Q: What does r2SCAN on r2SCAN+rVV10 geometries give for intact adsorbed H2O on F-terminated m-HfO2(-111) (18.3 F nm⁻²) (coverage 0.76 × 10¹⁴ cm⁻²) (remark: the surface is metastable, as it has a lower form; a bond of the surface opens)?
A: The vacuum-level shift upon adsorption (vs. the adsorbate-free surface) is -0.37 eV.